When BaLaZn2In2 (space group P-3m1) is calculated with PBEsol (remark: doubtful: the cell and its end members may not have kept one structure), the E_mix (ref. BaLaZn4 and BaLaIn4, both P6/mmm) is -55.06 meV atom⁻¹.
We ran r2SCAN on Rb4AlGa3Si2Ge2 (space group Imm2) (+0.8% uniaxial strain parallel to [001]) and found that its unit-cell parameter a is 4.221 Å, its b-axis length is 23.14 Å, its c is 7.378 Å, its D_calc is 3.592 g/cm³, its average nearest-neighbor distance ⟨d_NN⟩ is 2.887 Å and its shortest bond length from Rb to its first coordination sphere is 3.775 Å.
When Al2ScZn (space group F-43m) is calculated with PBEsol, the cell volume per atom is 16.8 Å³/atom.
When TiPtIn (space group P6_3/mmc) is calculated with PBEsol+SOC, the computed band gap is 0.00 eV.